DFT results

formula & space group & system & functional & remark & result \\
\hline
tetragonal IrCoPt & #107 & iridium-site gold (Au_Ir), site fraction 1/18 & PBEsol & - & D(E) averaged from about 0.4 eV below to about 0.4 eV above E_F 1.234 states/eV per atom; spin polarization near E_F -1.96 %; largest local magnetic moment (spin contribution) 1.672 μB \\
monoclinic Hf2TiTe6 & #12 & nanosheet, N = 2 layers & optB88-vdW & - & work function Φ 4.91 eV \\
Ti2Ni3Cu & P-3m1 & - & AM05 & - & D(E) averaged from about 0.4 eV below to about 0.4 eV above E_F 0.894 states/eV per atom \\
hexagonal aluminum diboride & #191 & aluminum-site gold (Au_Al), Au doping level: 6.25% & r2SCAN & - & D(E) averaged from about 0.4 eV below to about 0.4 eV above E_F 0.133 states/eV per atom \\
tetragonal Nb2Co2GaSb & #122 & - & PBEsol & doubtful & CBM effective mass 0.27 m0 \\
orthorhombic Ba2Zn4Ga3Ge & #21 & gallium-site mercury (Hg_Ga) (5-fold site), site fraction 1/9 & r2SCAN & doubtful & substitution energy 0.06 eV \\
rhombohedral Hf6Zn7 & #166 & (10-11) face, 4.4 Å thick film & r2SCAN & - & mean distance to the closest neighbouring atom 2.694 Å; film thickness measured between the outermost atomic centers 3.634 Å; minimum distance between any two atoms 2.574 Å \\
Zr4ZnGa & I422 & neutral Zn interstitial, 24-atom cell & r2SCAN+rVV10+SOC & - & D(E) averaged from about 0.4 eV below to about 0.4 eV above E_F 0.833 states/eV per atom \\